Calculations on a N_O-Al_La pair in hexagonal La2O3 (charge 0, spin 1/2, on the O site with 6 La at a mean 2.73 Å, about Cs symmetry, nucleus: O with 4 La at 2.36 to 2.48 Å, 4.75 Å from the atom with the most spin) with HSE06 (remark: this charge is never the stable one) yield an isotropic hyperfine parameter a for ¹⁷O of -8.94 MHz, an anisotropic ¹⁷O hyperfine coupling constant b (A∥ = a + 2b) of -3.13 MHz, a ¹⁷O NQCC of -0.66 MHz, a ηQ of 0.77, an integrated spin magnetization in the atom's Voronoi volume of 0.019 electrons and a s-orbital spin population in the atom's PAW sphere of 0.001 electrons.
Calculations on the 8-formula-unit PbTiO3 perovskite supercell with 1 Zr substituted for Ti (stress-free, space group P4mm, pseudocubic axes a ≤ b ≤ c) with LDA (remark: the same calculation in PBEsol on the r2SCAN+rVV10 structure missed its lab check; functionals give different forms of the perovskite cell) yield an optical dielectric constant along the a axis of 7.40, an optical dielectric constant along the b axis of 7.40 and a high-frequency dielectric constant along c of 6.91.
Calculations on a Nb monomer on Zr(0001) with transition-state theory on PBEsol (remark: the same calculation in r2SCAN+rVV10 missed its lab check on barriers; probably depends on the cell's size; the prefactor is assumed, and may be tenfold off) yield an atomic exchange rate per path, adatom with surface atom, at 25 °C of 1.8e+06 s⁻¹, an atomic exchange rate per path, adatom with surface atom, at 100 °C of 2.7e+07 s⁻¹, an atomic exchange rate per path, adatom with surface atom, at 250 °C of 5.7e+08 s⁻¹ and an atomic exchange rate per path, adatom with surface atom, at 400 °C of 3.1e+09 s⁻¹.
Calculations on the wet-chemical oxidation by aqueous H2SO5 of the Si-Si bond of SiH(OH)-Si on a Si(100)-like edge of a 10-atom Si cage cluster passivated with H (3 further explicit waters, etchant at 1 mol/L, its parts already together, multistep oxidation) with ωB97M-V/C-PCM//B3LYP-D4 (remark: this method missed its lab check) yield a Δ‡G at 25 °C (greatest increase from the reactants or any preceding local minimum) of 118.2 kJ/mol and a common logarithm of the transition-state theory (TST) rate per bond per second with 1 molar pre-associated etchant at 25 °C of -7.9.